Computed values

monoclinic Al6As5Se (C2/m) by DFT (r2SCAN) => DOS within ~0.4 eV of E_F 0.214 states/eV per atom, Hill shear modulus 60.33 GPa, Young's modulus (Voigt–Reuss–Hill average) 147.9 GPa, highest Γ-point phonon frequency of the simulation cell 365.5 cm^-1, ν_VRH 0.226, isotropic aggregate V_P 6.057 km s⁻¹
Ni2AlO4 (I41/amd) by hybrid DFT (HSE06) => DOS within ~0.4 eV of E_F 0.237 states/eV per atom, spin polarization around the Fermi energy 100 %, largest atomic spin magnetic moment 1.493 μ_B
monoclinic Zr2AuAl2 (C2/m), Pd dopant on an Au site, 16.7% Pd-doped by mBEEF => DOS within ~0.4 eV of E_F 0.620 states/eV per atom
delta-WN, Zn dopant on a W site, site fraction 1/18 by r²SCAN+SOC => DOS within ~0.4 eV of E_F 0.431 states/eV per atom